Calculated properties

[rev-vdW-DF2] dissociation of adsorbed HCl into Cl and H on the mixed Al/Co-terminated (110) surface of CoAl at a precoverage of 7.7 Cl per nm², lateral cell area: 0.91 nm² (remark: not checked against measurements): energy change of the surface reaction, each species adsorbed on its own = -1.19 eV
[rev-vdW-DF2 on r²SCAN+rVV10 geometries] amorphous phase of GeSe2, reaction Ge-Se + H2O → Ge-OH + H-Se of one molecule with one Ge-Se bond, attack on the Ge of an GeSe4 unit at one 2.41 Å bond chosen for a low saddle point, leaving Se shared by 2 Ge with a bridging angle of 108° (remark: the same calculation in r2SCAN+rVV10 missed its lab check on reaction energies; a learned potential made the glass): energy change on reaction, starting from the free gas and the gas-free glass (negative when favoured) = -0.05 eV